DFT results

Compound & Symmetry & Case & Theory & Theoretical energy gap [eV] & experimental value \\
\hline
Cd7S5SeTe & R3m & at 6 GPa & DFT-r2SCAN & 0.0 & - \\
hexagonal GaTlSSe & No. 186 & - & HSE06+D3 & 1.0 & - \\
tetragonal ZnGdAsO & No. 129 & - & DFT-HSE06 & 1.8 & - \\
trigonal Ga₅InP₂Sb₄ & No. 156 & +1.5% (0001) biaxial strain, out-of-plane dimension fixed & DFT-HSE06 & 0.0 & - \\
trigonal Nb₂SrBa₃O₉ & No. 164 & ε = +2.4% along [11-20], all other strain components zero & vdW-DF2 & 2.9 & - \\
W3S2Te4 & P3m1 & - & GAM & 0.0 & - \\
monoclinic CuAuCs₂Te₂ & No. 12 & - & B3LYP & 2.9 & - \\
1T-NbSe2 & P-3m1 & +2.4% uniaxial strain along [11-20] & N12-SX & 0.0 & unstrained NbSe2 (trigonal prismatic polymorph): band gap = 0 eV (a metal, no gap) \\
monoclinic NiPt₂Zr₃ & No. 11 & - & DFT-r2SCAN & 0.0 & - \\
V2CrCu & P4/mmm & - & HISS & 0.0 & - \\
rhombohedral In₂Zn₃Se₆ & No. 146 & +1.5% axial strain in the [11-20] direction & HSE12 & 2.2 & - \\
monoclinic Bi₂Si₂O₇ & No. 12 & - & GW (G0W0@HSE06) & 4.2 & - \\
trigonal Au₃CoKC₆N₆ & No. 149 & - & DFT (LDA) & 0.0 & - \\
tetragonal GaCdZnLiSe₄ & No. 82 & (110) biaxial strain, ε = +2.25% & DFT-HSE06 & 2.3 & - \\
Sc2Rh4Ag2B & I4/mmm & - & DFT-HSE06 & 0.0 & - \\
hexagonal InBr₂I & No. 194 & cell parameters taken from TlBr₂I & rSCAN & 1.7 & - \\
orthorhombic Zn₁₁Ca₂Ba & No. 71 & [001], [100] shear strain component = +3.38% & r²SCAN+SOC & 0.0 & - \\
monoclinic SnIr & No. 14 & - & DFT-HSE06 & 0.0 & - \\
ScIn3Se4Te2 & Cm & on the lattice of ScSb3Se4Te2 & r²SCAN+D3(BJ) & 0.3 & - \\
cubic AlIrZrMg & No. 216 & - & DFT (LDA) & 1.0 & - \\
Ca2HFBr2 & P-4m2 & - & MVS & 5.3 & - \\
tetragonal BiSrK & No. 129 & - & TASK & 2.6 & - \\
monoclinic Sn₂Pd₇InAu₂ & No. 8 & pressurized to 20 GPa & DFT-r2SCAN & 0.0 & - \\
Cd2Hg2ZnSe3S2 & Cm & -1% biaxial strain in the (100) plane & DFT-r2SCAN & 0.4 & - \\